Within SevenNet-l3i5 (machine-learned potential), MnFeNi (P3m1, #156) (remark: without LO-TO splitting) is found to have a maximum zone-center phonon frequency (no LO-TO splitting) of 411 cm⁻¹. Within PET-OMat-S (machine-learned potential), Hf2W2N5 (C2/m, #12) (remark: without LO-TO splitting) is found to have a maximum zone-center phonon frequency (no LO-TO splitting) of 668 cm⁻¹. Ta3Ge2Si4 (C222, #21) was studied in PET-OMat-S (machine-learned potential) (remark: without LO-TO splitting), where its maximum zone-center phonon frequency (no LO-TO splitting) equals 392 cm⁻¹. TaMoC2 (P-6m2) was studied in LDA (remark: without LO-TO splitting), where its maximum zone-center phonon frequency (no LO-TO splitting) equals 734 cm⁻¹.